Calculated properties

[MS1] orthorhombic BaAg2SiSe2S2 in No. 42 (remark: doubtful: the cell and its end members may not have kept one structure): mixing enthalpy with respect to I-42m BaAg2SiSe4 and I-42m BaAg2SiS4 = 5.015 meV per atom